Simulation summary

[r2SCAN on HSE06 geometries] baddeleyite (ZrO2), N interstitial (N_i), charge +2, spin 1/2, about C1 symmetry, nucleus: Zr with 7 O at 2.03 to 2.28 Å, 2.96 Å from the atom with the most spin: ⁹¹Zr nuclear quadrupole coupling constant (NQCC) = -27.4 MHz, spin-up minus spin-down electron count in the atom's Voronoi cell = 0.009 electrons
[r2SCAN on HSE06 geometries] ordered Hf0.5Zr0.5O2 in Pc, Ge at the Hf position (GeHf), polar orthorhombic phase, Hf and Zr in alternate (001) planes, charge +1, spin 1/2, about C1 symmetry, nucleus: Zr with 7 O at 2.01 to 2.39 Å, 2.39 Å from the atom with the most spin: ⁹¹Zr nuclear quadrupole coupling constant (NQCC) = -49.7 MHz, spin-up minus spin-down electron count in the atom's Voronoi cell = -0.005 electrons